cesium bromide (CsBr) (space group F-43m, No. 216) was studied in DFT (LDA), where its calculated bandgap energy equals 3.8 eV. Experiment gives CsBr (Pm-3m) a band gap of 7.5 eV (mean value). Within DFT-PBE, SrSc2NbO6 (space group R32, No. 155) (1.5 GPa) is found to have a calculated bandgap energy of 0.0 eV. Within hybrid DFT (HSE06), ordered CdS0.5Se0.25Te0.25 (space group P3m1, No. 156) is found to have a calculated bandgap energy of 0.8 eV. Within DFT-PBEsol, ordered Hf2.5Zr0.5CN2 (space group P-3m1, No. 164) is found to have a calculated bandgap energy of 0.0 eV. InAgSi2O6 (space group I-42m, No. 121) (8 GPa) was studied in WC, where its calculated bandgap energy equals 0.3 eV. ordered AlSe0.5S0.5 (space group R3m, No. 160) was studied in PBE0@PBE, where its calculated bandgap energy equals 2.7 eV. KNaGa2Te4 (space group I422) was studied in GW (G₀W₀@PBE), where its calculated bandgap energy equals 1.1 eV. Within HSE06@PBE, silicon dioxide (SiO2) (space group Fddd, No. 70) (-0.5% equibiaxial strain in (001)) is found to have a calculated bandgap energy of 7.6 eV. Measurements on unstrained SiO2 (amorphous) find a band gap of 8.9 eV (approximate). Within optB88-vdW, SbInSe2Te (space group R3m, No. 160) is found to have a calculated bandgap energy of 0.3 eV. GeSi2 (space group Imm2, No. 44) (ε_biax = +1.6% in the (001) plane, all other strains zero) was studied in GFN1-xTB (tight binding), where its calculated bandgap energy equals 0.4 eV. ZnSiN2 (space group P21/c) was studied in DFT-PBE, where its calculated bandgap energy equals 3.0 eV. Within DFT (r2SCAN), CoAl3 (space group Pm-3m, No. 221) (-3% axial strain in the [111] direction) is found to have a calculated bandgap energy of 0.0 eV.